B2GP-PLYP-D3(BJ)//ωB97X-D3(BJ) run on gas-phase dissociation BH(NMe2) → BH + NMe2 (remark: not checked against measurements) finished: bond dissociation energy at 0 K = 4.75 eV